Simulation summary

MgO6V2 (space group C2/m), P = 2 GPa | DFT-PBEsol | D_calc: 3.831 g/cm3 | avg. NN distance rNN: 1.749 Å | shortest V nearest-neighbour distance: 1.676 Å | longest V bond length in the first coordination shell: 2.118 Å | ΔV/V0: -18.67 %
bcc Fe (space group Im-3m) | DFT-PBE | total magnetic moment per atom: 2.22 μ_B/atom [observed: saturation moment per atom = 2.18 μB (derived from measured magnetisation and density)]
O6Pb2SnTi (space group R3m) | DFT-PBEsol | average electron effective mass: 0.84 m_e
cubic perovskite O3SnSr | LAK | bulk modulus: 168 GPa